First-principles data

With r2SCAN+rVV10 with HSE06 band edges, we obtain for cubic RbI(110) on orthorhombic Ba$_2$ZnSb$_2$(010), lattice match 2 a valence offset (film less substrate) of -3.17 eV and a conduction offset (film less substrate) of 0.816 eV. Calculations on cubic BaSe(100) on rhombohedral NaScO$_2$(10$\bar{1}$4) with r2SCAN+rVV10 with HSE06 band edges yield a valence offset (film less substrate) of 1.75 eV and a conduction offset (film less substrate) of -1.37 eV. With r2SCAN+rVV10 with HSE06 band edges, we obtain for cubic CaO(100) on cubic Si(111), lattice match 2 a valence offset (film less substrate) of -4.15 eV and a conduction offset (film less substrate) of 0.0461 eV. With r2SCAN+rVV10 with HSE06 band edges, we obtain for cubic ErAuSn(110) on cubic Ge(110) (remark: 4f levels left out) a valence offset (film less substrate) of -0.178 eV and a conduction offset (film less substrate) of -0.822 eV.